amorphous InGaZnO_x (In/Ga/Zn molar ratio 3/1/1), In atom (bonded to 5 O; 2.91 Å from the defect) at an O vacancy holding one H (charge -1; as H on metal; the missing O was bonded to 2 In, 1 Ga and 1 Zn; nearest metals Zn at 2.0 Å, Ga at 2.1 Å, In at 2.3 Å, In at 2.5 Å and In at 3.2 Å) by r²SCAN (remark: not checked against measurements; a learned potential made the glass; it may ionize in a larger cell; metals trap two of the electrons, and in HSE06 such forms are almost never as stable as charge +1; without the cell's charged background, about 0.2 eV higher per unit of positive charge; with the core hole its sign may differ) → initial-state In 1s binding-energy shift (relative to its element's mean in the defect-free film) -0.11 eV, initial-state In 1s binding-energy shift (relative to the same atom without the defect) -0.06 eV
amorphous In-Ga-O with In:Ga = 1:1, In atom (with a share of the trapped electrons; neighbours O at 2.07, 2.17, 2.32 and 2.45 Å; nearest metal Ga at 2.96 Å; 1.64 Å from the defect) at an O vacancy (charge 0; the missing O was bonded to 3 In and 1 Ga; nearest metals In at 1.6 Å, In at 2.0 Å, Ga at 2.4 Å, In at 2.4 Å and In at 3.7 Å) by r²SCAN (remark: not checked against measurements; a learned potential made the glass; with the core hole its sign may differ) → initial-state In 1s binding-energy shift (relative to its element's mean in the defect-free film) 0.42 eV, initial-state In 1s binding-energy shift (relative to the same atom without the defect) 0.18 eV
amorphous In2O3, In atom (bonded to 6 O; 2.82 Å from the defect) at interstitial H (charge +1; as a hydroxyl; nearest metals In at 2.6 Å, In at 2.7 Å, In at 2.8 Å, In at 2.9 Å and In at 2.9 Å) by r²SCAN (remark: not checked against measurements; a learned potential made the glass; without the cell's charged background, about 0.2 eV higher per unit of positive charge; with the core hole its sign may differ) → initial-state In 1s binding-energy shift (relative to its element's mean in the defect-free film) 0.13 eV, initial-state In 1s binding-energy shift (relative to the same atom without the defect) 0.07 eV
amorphous In-Ga oxide (In:Ga = 2:1), In atom (bonded to 6 O; 3.59 Å from the defect) at interstitial H (charge +1; as a hydroxyl; nearest metals In at 2.6 Å, In at 2.8 Å, In at 2.8 Å, Ga at 3.3 Å and In at 3.6 Å) by r²SCAN (remark: not checked against measurements; a learned potential made the glass; without the cell's charged background, about 0.2 eV higher per unit of positive charge; with the core hole its sign may differ) → initial-state In 1s binding-energy shift (relative to its element's mean in the defect-free film) -0.38 eV, initial-state In 1s binding-energy shift (relative to the same atom without the defect) -0.21 eV
amorphous InGaZnO_x (In/Ga/Zn molar ratio 3/2/1), In atom (bonded to 6 O; 2.63 Å from the defect) at interstitial H (charge +1; as a hydroxyl; nearest metals Ga at 2.4 Å, In at 2.6 Å, Ga at 2.7 Å, Ga at 3.1 Å and Ga at 3.2 Å) by r²SCAN (remark: not checked against measurements; a learned potential made the glass; includes a lasting rearrangement of the glass; without the cell's charged background, about 0.2 eV higher per unit of positive charge; with the core hole its sign may differ) → initial-state In 1s binding-energy shift (relative to its element's mean in the defect-free film) -0.02 eV, initial-state In 1s binding-energy shift (relative to the same atom without the defect) -0.10 eV
amorphous In-Zn-O with In:Zn = 1:1, In atom (bonded to 5 O; to 6 O without the defect; 2.66 Å from the defect) at an O vacancy (charge +2; the missing O was bonded to 3 In and 1 Zn; nearest metals Zn at 1.8 Å, In at 2.5 Å, In at 2.7 Å, In at 2.7 Å and Zn at 3.0 Å) by r²SCAN (remark: not checked against measurements; a learned potential made the glass; includes a lasting rearrangement of the glass; without the cell's charged background, about 0.2 eV higher per unit of positive charge; with the core hole its sign may differ) → initial-state In 1s binding-energy shift (relative to its element's mean in the defect-free film) -0.32 eV, initial-state In 1s binding-energy shift (relative to the same atom without the defect) -0.30 eV
amorphous InGaZnO4 generated with a cooling rate of 3 K/ps, In atom (bonded to 5 O; 3.53 Å from the defect) at interstitial H (charge -1; as H on metal; nearest metals In at 1.8 Å, Zn at 2.5 Å, Ga at 2.9 Å, In at 3.1 Å and Ga at 3.1 Å) by r²SCAN (remark: not checked against measurements; a learned potential made the glass; usually not the lowest form at this charge; includes a lasting rearrangement of the glass; without the cell's charged background, about 0.2 eV higher per unit of positive charge; with the core hole its sign may differ) → initial-state In 1s binding-energy shift (relative to its element's mean in the defect-free film) -0.04 eV, initial-state In 1s binding-energy shift (relative to the same atom without the defect) -0.04 eV
amorphous In-Ga-O with In:Ga = 1:2, In atom (bonded to 5 O; 3.93 Å from the defect) at interstitial H (charge -1; as H on metal; nearest metals Ga at 1.6 Å, In at 1.9 Å, Ga at 2.9 Å, Ga at 3.3 Å and In at 3.6 Å) by r²SCAN (remark: not checked against measurements; a learned potential made the glass; usually not the lowest form at this charge; without the cell's charged background, about 0.2 eV higher per unit of positive charge; with the core hole its sign may differ) → initial-state In 1s binding-energy shift (relative to its element's mean in the defect-free film) -0.02 eV, initial-state In 1s binding-energy shift (relative to the same atom without the defect) -0.07 eV